Calculated properties

tetragonal In2NP in #115 by HSE06 -> theoretical bandgap 0.00 eV